DFT results

compound; space group; method; result
Ca4P2Te; I-42d; r2SCAN+rVV10; "rms displacement along one axis at 0 K (Ca) 0.054 Å; rms displacement along one axis at 0 K (P) 0.055 Å; rms displacement along one axis at 0 K (Te) 0.039 Å"
ZrMoP; P-62m; r2SCAN; "rms displacement along one axis at 0 K (Zr) 0.033 Å; rms displacement along one axis at 0 K (Mo) 0.031 Å; rms displacement along one axis at 0 K (P) 0.043 Å"